First-principles data

crystal & system & functional & shortest center-to-ligand Mg-N distance [angstrom] & longest Mg–N distance from the central atom to a ligand [angstrom] & angle subtended at Mg by two N atoms [deg] \\
\hline
gaseous Mg(NH2)(NHtBu)⁺ & doublet, cation of: amido(tert-butylamido)magnesium & ωB97X-D3(BJ) & 1.851 & 2.054 & 177 \\